Within r2SCAN-D4/SMD//B3LYP-D4 with no outer waters, [Fe(C₃H₄N₂)(H₂O)₅]³⁺(aq) + C₃H₄N₂(aq) ⇌ [Fe(C₃H₄N₂)₂(H₂O)₄]³⁺(aq) + H₂O (ligand, in any protonation state: imidazole) (remark: the same calculation in ωB97M-V/SMD missed its lab check; the method's mean absolute error on like measurements is 8.8 log units) is found to have a log10 of the binding constant at 25 °C of 5.8.
Within transition-state theory on rev-vdW-DF2//r2SCAN+rVV10 (no better than guessing on published processes), the initial uptake of (cyclopentadienyl)trimethoxohafnium with no inhibitor on bare Cu(111) versus amorphous TiO2 with 4.1 OH per nm² (precursor at 10 Pa) (remark: this method missed its lab check on sticking probabilities; first steps on ideal surfaces, not a film's selectivity; one patch of a glass that a learned potential made; the limits are for a further step that takes 1 s or no time; this approach missed its lab check on selectivity; uptake on TiO2 may be too high) is found to have a lower limit of log10 of the uptake rate on Cu(111) over that on TiO2 (150 °C) of -7.9, a lower limit of log10 of the uptake rate on Cu(111) over that on TiO2 (250 °C) of -10.0, a lower limit of log10 of the uptake rate on Cu(111) over that on TiO2 (350 °C) of -11.2, a upper limit of log10 of the uptake rate on Cu(111) over that on TiO2 (150 °C) of -6.7, a upper limit of log10 of the uptake rate on Cu(111) over that on TiO2 (250 °C) of -7.0 and a upper limit of log10 of the uptake rate on Cu(111) over that on TiO2 (350 °C) of -7.0.
Pca2₁ Hf₀.₅Zr₀.₅O₂ with Al on 12.5% and W on 6.25% of the cation sites (stress-free, one quasi-random Hf13Zr13Al4W2O64 cell) was studied in r2SCAN+rVV10, where its effective coordination number of Al equals 5.1, its mean bond length of Al equals 1.928 Å, its effective coordination number of Hf equals 6.3, its mean bond length of Hf equals 2.109 Å, its effective coordination number of Zr equals 6.4 and its mean bond length of Zr equals 2.130 Å.
Within PBE0-D3(BJ), gaseous BiBr2 is found to have a dipole moment of 3.13 D, a HOMO energy of -6.17 eV, a calculated HOMO-LUMO gap of 2.78 eV, a zero-point energy of 3.1 kJ/mol, a standard entropy at 298 K of 339 J/(mol K) and a harmonic wavenumber of the strongest infrared band of 221 cm-1.
F_i in W(001)/o-Hf₀.₅Zr₀.₅O₂/W(001) (1.9 Å from the electrode's outer plane at interface 1, 7.5×10¹³ per cm²) was studied in HSE06 (remark: one site in one model; only its sign was checked against measurements), where its shift of the electron barrier (positive if the effective work function rises) equals -0.04 eV.
A C atom (bonded to 3 H and N; one of 2 alike) of intact adsorbed HNMe2 on dried amorphous SiO2, with strained, exposed Si and 1.4 free OH per nm² (coverage 0.69 per nm²) was studied in PBEsol ΔSCF on r2SCAN+rVV10 geometries (remark: not checked against measurements; one small patch, and a learned potential made the glass; the surface is metastable, as it has a lower form), where its core-level C 1s binding-energy shift (relative to C bonded to 3 H and N in gaseous HNMe2) equals 1.06 eV.
Within ωB97M-V//ωB97X-D3(BJ), the dissociation of NbCl₄(NCO)⁺ into NbCl₄ and NCO⁺ in the gas phase (remark: not checked against measurements) is found to have a dissociation energy at 0 K of 4.60 eV.
gaseous FeH2(CO)2 (name: dicarbonyldihydridoiron) was studied in ωB97M-V//ωB97X-D3(BJ), where its change in the cation's energy on relaxing from the neutral's geometry (the cation is rearranged) equals -2.63 eV.
Within transition-state theory on r2SCAN+rVV10, the reaction [C6H6N]* + Mo(PhEt)2 → [C6H6N]Mo(PhEt)* + PhEt (Mo(PhEt)2 = bis(ethylbenzene)molybdenum) at a full inhibitor layer of aniline (bound by aniline + OH* → C6H6N* + H2O; 4.5 per nm²) on a-Al₂O₃ with an OH site density of 7.2 sites/nm² (1.11 nm² cell, gas at 10 Pa) (remark: not checked against measurements; crowded by its periodic images; from a constrained structure, not a true saddle; one patch of a glass that a learned potential made; the slab has a lower form; with estimated vibrations) is found to have a log10 of the net rate per site in s⁻¹, ignoring competing reactions (150 °C) of -45.5, a log10 of the net rate per site in s⁻¹, ignoring competing reactions (250 °C) of -37.2 and a log10 of the net rate per site in s⁻¹, ignoring competing reactions (350 °C) of -31.6.
α-Zn3P2 in P42/nmc was studied in r2SCAN+rVV10//rev-vdW-DF2 (remark: not checked against measurements), where its energy of formation (from solid Zn and black phosphorus) equals -0.26 eV per atom.
Within RPBE on r2SCAN geometries, Li migration by the interstitial mechanism in TaC in Fm-3m (remark: not checked against measurements) is found to have a migration barrier (in all three dimensions) of 1.79 eV and a solution energy at the highest saddle (against bulk Li) of 6.27 eV.
Within optB88-vdW//PBE0-D3(BJ), the gas-phase reaction Al(N(CH3)2)2(iPr-amd) → Al(N(CH3)2)(iPr-amd) + N(CH3)2 (iPr-amd: N,N'-diisopropylacetamidinate) (remark: not checked against measurements) is found to have a reaction enthalpy at 298 K of 374.5 kJ/mol.
Within LAK on r2SCAN geometries, an O atom (neighbours Ga at 1.88 Å (which has 3 O), Zn at 2.00 Å (4 O), Zn at 2.07 Å (4 O), In at 2.29 Å (6 O); 2.72 Å from the defect) at an O vacancy (charge +1; the missing O was bonded to 1 In, 1 Ga and 2 Zn; nearest metals Ga at 1.9 Å, Zn at 2.3 Å, In at 2.4 Å, Zn at 2.4 Å and In at 3.6 Å) in a-InGaZnO₄ (remark: not checked against measurements; a learned potential made the glass; it may ionize in a larger cell; this form is never the stable one in HSE06) is found to have an isotropic ¹⁷O hyperfine coupling of -95.0 MHz, a principal ¹⁷O hyperfine value (smallest in size) of -84.0 MHz, a principal ¹⁷O hyperfine value (middle in size) of -84.0 MHz and a principal ¹⁷O hyperfine value (largest in size) of -118 MHz.
Within r2SCAN+rVV10, Ca/Zr co-substituted wurtzite AlN with cation-site fractions of 4.17% Ca and 4.17% Zr (stress-free, one quasi-random Al44Ca2Zr2N48 cell, lowest unconstrained path found for polarization reversal in 48 formula units) (remark: not checked against measurements) is found to have a switching barrier of 81.3 meV per formula unit.
Al₃Ru₂ in I4/mmm was studied in r2SCAN with spin–orbit coupling (remark: not checked against measurements), where its electron-phonon coupling constant λ equals 0.166, its transport electron-phonon coupling constant λ_tr (along a) equals 0.159, its transport electron-phonon coupling constant λ_tr (along c) equals 0.187 and its logarithmic average phonon energy ω_log equals 24.6 meV.
the gas-phase reaction ZrF₄ + CH₃OH → Zr(CH₃O)F₃ + HF was studied in ωB97X-D3(BJ), where its Zr-F distance (reacting bond in the first reactant) equals 1.90 Å, its Zr-F Mayer bond order (reacting bond in the first reactant) equals 0.92, its Hirshfeld charge on the Zr in the first reactant equals 1.06 e, its H-O distance (reacting bond in the second reactant) equals 0.96 Å and its H-O Mayer bond order (reacting bond in the second reactant) equals 0.98.